{"compound": "monoclinic HfO2", "space_group": "P21/c, No. 14", "system": "Va_O-Va_O, charge -1, spin 1/2, on the O site with 4 Hf at a mean 2.20 Å and the O site with 4 Hf at a mean 2.20 Å, about Ci symmetry, nucleus: Hf with 7 O at 2.04 to 2.24 Å, 4.05 Å from the atom with the most spin, mean of 2 alike", "method": "DFT-HSE06", "remark": "hardly checked against measurements for such a metal; the orbital term is left out, and may be large; the isotropic part lacks core polarization", "¹⁷⁷Hf principal hyperfine coupling constant (smallest in magnitude) [MHz]": 4.38, "hafnium-177 hyperfine interaction tensor eigenvalue with the middle absolute value [MHz]": 4.60, "¹⁷⁷Hf principal hyperfine coupling constant (largest in magnitude) [MHz]": 4.77}